First-principles data

Cu7In (Fm-3m), Li substituting for Cu (next to 10 Cu and 2 In), 1 in 28
functional: SevenNet-0 (machine-learned potential)
substitution energy E_sub: -0.40 eV